| Crystal | Symmetry | Theory | Mass density [g/cc] | Formation energy ΔE$_{cp}$ relative to the most competing phases [meV/atom] | Energy of cohesion [eV atom⁻¹] |
|---|---|---|---|---|---|
| Co2Ge3Te3 | R-3 | r²SCAN+rVV10 | 7.27 | 17 | 3.86 |